When Hf(MeCp)2Me(OMe) adsorbed on TiN(111), with a full layer of O in the places of the next N (molecular adsorption, coverage 0.68 nm⁻²) is calculated with vdW-DF2 (remark: an idealized termination; a bond of the surface opens), the d_min(O_ads-Ti_surf) is 1.99 Å.